Calculations on SrBiInCl$_{6}$ [No. 163] with r2SCAN+rVV10 yield a formation enthalpy of -1.7 eV per atom.
Calculations on CaAgF6 [P-1] with r2SCAN yield a formation enthalpy of -2.2 eV per atom.
Calculations on C$_{7}$H$_{5}$N$_{3}$O [No. 14] with r2SCAN+rVV10 yield a formation enthalpy of 0.1 eV per atom.
Calculations on TiCo$_{6}$Zn$_{5}$ [No. 10] with r2SCAN yield a formation enthalpy of 0.0 eV per atom.
With r2SCAN, we obtain for Zr$_{4}$RhZn [No. 123] a formation enthalpy of -0.4 eV per atom.
With r2SCAN, we obtain for La$_{3}$GdO$_{4}$Br$_{4}$ [No. 99] a formation enthalpy of -3.3 eV per atom.
Calculations on CsRbPbSe$_{2}$ [No. 12] with r2SCAN+rVV10 yield a formation enthalpy of -1.0 eV per atom.
Calculations on V3BrCl7 [Cm] with r2SCAN+U+rVV10 yield a formation enthalpy of -1.5 eV per atom.
With r2SCAN+rVV10, we obtain for TaNi2Se6 [C2/m] a formation enthalpy of -0.5 eV per atom.
Calculations on Mg$_{2}$AgAu [No. 123] with r2SCAN yield a formation enthalpy of -0.4 eV per atom.
Calculations on Li$_{3}$Y$_{3}$ZrO$_{8}$ [No. 21] with r2SCAN yield a formation enthalpy of -3.3 eV per atom.
Calculations on PtZnAl [Cmcm] with r2SCAN yield a formation enthalpy of -0.7 eV per atom.
Calculations on Sc$_{2}$MgAu$_{2}$Zn$_{2}$Al [No. 115] with r2SCAN yield a formation enthalpy of -0.6 eV per atom.
Calculations on Ag$_{2}$SeCl [No. 14] with r2SCAN yield a formation enthalpy of -0.4 eV per atom.
With r2SCAN, we obtain for Ag$_{4}$Au$_{4}$Sb [No. 139] a formation enthalpy of 0.0 eV per atom.
Calculations on InBi [I4/m] with r2SCAN+rVV10 yield a formation enthalpy of 0.0 eV per atom.
Calculations on NiPt3Ga [Cmcm] with r2SCAN yield a formation enthalpy of -0.4 eV per atom.
Calculations on Ca$_{3}$Cu$_{4}$Sn$_{4}$ [No. 71] with r2SCAN yield a formation enthalpy of -0.4 eV per atom.
Calculations on Cs$_{3}$CeNp$_{3}$S$_{8}$ [No. 166] with r2SCAN+rVV10 yield a formation enthalpy of -2.0 eV per atom.
Calculations on K$_{6}$InS$_{4}$ [No. 186] with r2SCAN+rVV10 yield a formation enthalpy of -1.2 eV per atom.
Calculations on YCoRh [No. 74] with r2SCAN yield a formation enthalpy of -0.5 eV per atom.
With r2SCAN, we obtain for Ag$_{2}$AsHSe$_{4}$ [No. 1] a formation enthalpy of -0.1 eV per atom.
Calculations on RhIr2Pt [Pmm2] with r2SCAN yield a formation enthalpy of 0.0 eV per atom.
Calculations on Rb$_{2}$SrPuO$_{4}$ [No. 10] with r2SCAN yield a formation enthalpy of -2.6 eV per atom.
Calculations on RuPt [No. 59] with r2SCAN yield a formation enthalpy of 0.0 eV per atom.
Calculations on AgMn(PO4)2 [C2/m] with r2SCAN+U yield a formation enthalpy of -1.9 eV per atom.
Calculations on HfZrNiSi2 [C2/m] with r2SCAN yield a formation enthalpy of -0.9 eV per atom.
Calculations on K2RbBAs2 [C2/c] with r2SCAN+rVV10 yield a formation enthalpy of -0.5 eV per atom.
Calculations on TlSr2YBr8 [P2/m] with r2SCAN+rVV10 yield a formation enthalpy of -2.0 eV per atom.
With r2SCAN+rVV10, we obtain for La$_{3}$AlTe$_{6}$ [No. 36] a formation enthalpy of -1.5 eV per atom.
Calculations on Ba$_{2}$AuUS$_{5}$ [No. 36] with r2SCAN+rVV10 yield a formation enthalpy of -1.7 eV per atom.
Calculations on Pd$_{3}$Bi [No. 59] with r2SCAN yield a formation enthalpy of -0.2 eV per atom.